F_i in ordered Hg0.75Zn0.25S (P-43m, no. 215) was studied in r2SCAN+rVV10, against HSE06's band edges, where its E_C − E_D equals 0.70 eV, its acceptor level above the VBM equals 0.34 eV and its trap depth of the deepest defect level, relative to the nearest band edge equals 0.34 eV.

A (100) slab of BaSm2Te4 (Pnma, no. 62) was studied in r2SCAN+rVV10 (remark: 4f levels left out), where its electron affinity E_ea calculated with a semilocal XC functional equals 3.30 eV and its E_vac − E_VBM (semilocal DFT) equals 4.32 eV.

Within DFT-r2SCAN, Y3BiRu4O14 (R-3m, no. 166) is found to have a B_0 of 201 GPa.

Within r2SCAN+rVV10, Ta2WTe6 (C2/m, no. 12) is found to have a density ρ of 9.08 g/cm³, an energy above the convex hull of competing phases of 32 meV/atom, an E_coh per atom of 4.70 eV atom⁻¹ and a N(E_F) of 0.24 per eV per atom.